clean TiN(100), bis(acetylacetonato)dioxomolybdenum adsorbed on a full inhibitor layer of butanethiol (bound by BuSH → C4H9S* + ½ H2; 5.6 per nm²), less one molecule per cell,, cell footprint 1.78 nm² / r2SCAN+rVV10 (remark: not checked against measurements; its electronic state is in doubt; the reference layer relaxed to a lower form) / E_ads of the molecule (negative = bound): -0.64 eV
Si(100)(2×1) saturated with one NH2/H pair per dimer (all NH2 on one side of the row), (cyclopentadienyl)tris(dimethylamido)hafnium adsorbed, cell footprint 1.18 nm² / transition-state theory on optB88-vdW//r2SCAN+rVV10 (remark: not checked against measurements) / Arrhenius desorption activation energy of the intact molecule at 250 °C: 0.81 eV / log10 k_des (k_des in s⁻¹) for desorption of the intact molecule at 150 °C: 9.6 / log10 k_des (k_des in s⁻¹) for desorption of the intact molecule at 250 °C: 11.5 / log10 k_des (k_des in s⁻¹) for desorption of the intact molecule at 350 °C: 12.7
θ-TaN(0001) bearing a full NH overlayer in the N sites of the following layer, reaction N-H* + MoCl5 → N-MoCl4* + HCl, cell footprint 0.89 nm² / r2SCAN+rVV10 (remark: not checked against measurements) / ΔE_rxn (separated reactants → separated products): -2.16 eV
amorphous Si3N4 with 4.3 NH2 and 4.3 NH per nm², carrying the product of N-H* + Ru(cymene)(chd) → N-Ru(cymene)(chd·H)*, reaction Ru(cymene)(chd·H)* + H2 → Ru(chd·H)(H2)* + cymene (with the co-reactant's H-H bond parted), cell footprint 1.16 nm² / r2SCAN+rVV10 (remark: not checked against measurements; its edge-sharing tetrahedra may be unusually reactive; one patch of a glass that a learned potential made; the reference surface relaxed to a lower form; the slab has a lower form; the surface rearranged as it relaxed) / final-state energy with products adsorbed, relative to reactants at infinite separation: -0.51 eV / ΔE_rxn (separated reactants → separated products): 0.29 eV / by-product desorption energy: 0.79 eV
(-111) facet of monoclinic HfO2 bearing 2.3 terminal and 2.3 bridging hydroxyl (OH) groups per square nanometer, full inhibitor layer of butanethiol (bound by BuSH + OH* → C4H9S* + H2O), 1.31 nm² supercell, coverage of 3.8 molecules/nm² / r2SCAN+rVV10 (remark: the full layer is unfavourable at 200 °C and 100 Pa) / vacuum-aligned highest occupied level of the slab: -5.59 eV / LUMO energy of the slab relative to the vacuum level: -1.86 eV
bare W(110), reaction PC8H19O3* → C8H18 + PHO3* at a full inhibitor layer of octylphosphonic acid (bound by OctPO3H2 → PC8H18O3* + ½ H2; 5.4 per nm²), 1.48 nm² cell / RPBE//r2SCAN+rVV10 (remark: r2SCAN+rVV10 missed its lab check on layers' densities and losses) / activation energy (E_act): 1.90 eV
amorphous TiO2 with 4.1 OH per nm², carrying the product of O-H* + Ru(cymene)(chd) → O-Ru(cymene)(chd·H)*, reaction Ru(cymene)(chd·H)* + H2 → RuH(cymene)(chd·H)* + H* (with that H on an atom that held the fragment, and then RuC16H24 leaves to the gas), 1.46 nm² cell / r2SCAN+rVV10 (remark: not checked against measurements; a lower path may exist; one patch of a glass that a learned potential made) / activation energy Ea referenced to the adsorbed state: 1.19 eV / transition-state energy relative to the separated reactants: 1.11 eV
hydroxylated rutile SnO2(110), with 4.7 terminal OH and 4.7 bridging OH per nm², reaction O-H* + RuO4 → O-RuO3(OH)*, 1.29 nm² cell / optB88-vdW//r2SCAN+rVV10 (remark: not checked against measurements; includes a surface proton's move; sensitive to the slab's thickness; the product is barely a minimum) / final-state energy with products adsorbed, relative to reactants at infinite separation: 0.56 eV
bare WC(0001), ending in W, reaction C4H12NSi* → CH3* + C3H9NSi* at a full inhibitor layer of (dimethylamino)trimethylsilane (bound by SiMe3(NMe2) → SiC4H12N* + CH3*; 1.1 per nm²), 0.88 nm² cell / transition-state theory on optB88-vdW//r2SCAN+rVV10 (remark: r2SCAN+rVV10 missed its lab check on layers' densities and losses; with estimated vibrations) / Arrhenius activation energy for the forward reaction (250 °C): 0.86 eV / common logarithm of the forward-reaction rate coefficient in s⁻¹ at 250 °C: 4.8 / log10(r_fwd / s⁻¹) per site at 250 °C, reverse reaction neglected: 4.8
w-CoO(0001) with a bridging OH density of 5.7 × 10¹⁴ cm⁻² (Co native oxide model), reaction O-[C6H11]* + Hf(NMe2)4 → O-Hf(NMe2)3* + [C6H11]NMe2* (Hf(NMe2)4 = tetrakis(dimethylamido)hafnium) at a full inhibitor layer of 3-hexyne (bound by hexyne + H* → C6H11*; 2.8 per nm²), less one molecule per cell,, 1.40 nm² slab cell, gas phase at 10 Pa / transition-state theory on rev-vdW-DF2//r2SCAN+rVV10 (remark: not checked against measurements; an unconfirmed saddle; this method nearly closes the oxide's gap; with estimated vibrations) / log k (base 10, k in s⁻¹) for the surface reaction from the adsorbed state at 250 °C: -7.7
clean (110) facet of Mo, diethylzinc adsorbed on a full inhibitor layer of butanethiol (bound by BuSH → C4H9S* + ½ H2; 5.9 per nm²), less one molecule per cell,, 1.54 nm² slab cell, gas phase at 10 Pa / transition-state theory on r2SCAN+rVV10 (remark: not checked against measurements; with estimated vibrations) / lg θeq for molecular adsorption at 250 °C, with no reactions considered: -10.2
Cl-terminated α-cristobalite SiO2(101) (4.9 Cl/nm²), reaction Cl* + RuO4 → RuO4Cl* (bound by one of its O in the place of that Cl), cell footprint 1.63 nm² / rev-vdW-DF2//r2SCAN+rVV10 (remark: r2SCAN+rVV10 missed its lab check on barriers) / activation energy Ea referenced to the adsorbed state: 1.30 eV / transition-state energy relative to the separated reactants: 1.02 eV